Simulation summary

1. tetragonal Ta-Rh compound TaRh (space group P4/mmm), (101) face, d_slab = 9.1 Å: MVS (remark: doubtful: the cells may differ in a second way, such as a distortion that only some of them made, so their differences needn't come from the stated change) work function 4.7 eV
2. tetragonal barium tungsten aluminum oxide (Ba₂WAlO₆) (space group I4/mmm): PBEsol density of states within about 0.4 eV of the Fermi level 0.431 states/eV per atom
3. MoPt2 (space group Immm), (100) surface, 6.9 Å film: HSE06 work function 4.9 eV
4. Cs2Tl3IBr4 (space group Cm): optB88-vdW (remark: doubtful: it includes the strain energy of another functional's geometry) energy of mixing from Cs2Tl3I5 and Cs2Tl3Br5 in the C2/m structure 4.957 meV/atom